Calculated properties

the Fe2LaSi (11-20) surface (space group No. 160) (7.8-Å-thick slab) was studied in hybrid DFT (HSE06), where its net spin moment equals 1.20 μB per atom.
the CoFeHfSi2 (100) surface (space group No. 119) (3.8-Å-thick slab) was studied in hybrid DFT (HSE06), where its net spin moment equals 0.60 μB per atom.
the pyroxene CoGe2O6Sr (001) surface (10.5-Å-thick slab) was studied in HSE12, where its net spin moment equals 0.30 μB per atom.
F6FeMnSn (space group No. 5) was studied in hybrid DFT (HSE06), where its net spin moment equals 1.00 μB per atom.
the GaHf5Mn4 (110) surface (space group No. 123) (4.5-Å-thick slab) was studied in hybrid DFT (HSE06), where its net spin moment equals 1.02 μB per atom.
VMoF6 (space group P4/mmm) was studied in MS1, where its net spin moment equals 0.62 μB per atom.
the AmF2O2Rb (11-20) surface (space group No. 166) (4.2-Å-thick slab) was studied in DFT-PBEsol, where its net spin moment equals 0.67 μB per atom.
The (110) surface of Ti3In (space group Fm-3m) (4.6 Å film) was studied in v2-sregTM (remark: doubtful: the cells may differ in a second way, such as a distortion that only some of them made, so their differences needn't come from the stated change), where its net spin moment equals 0.03 μB per atom.
Within DFT (r2SCAN), the CeCuOTe (100) surface (space group No. 129) (6.0-Å-thick slab) is found to have a net spin moment of 0.25 μB per atom.
CaEuFe4Si4 (space group No. 65) was studied in DFT (r2SCAN) (remark: doubtful: it relaxed to a cell whose proportions differ from the given one's by over 8%), where its net spin moment equals 1.52 μB per atom.
Cl2FHKV (space group No. 47) was studied in DFT-PBEsol, where its net spin moment equals 0.33 μB per atom.
Cu2NiO5Si (space group No. 12) was studied in DFT (r2SCAN) (remark: doubtful), where its net spin moment equals 0.44 μB per atom.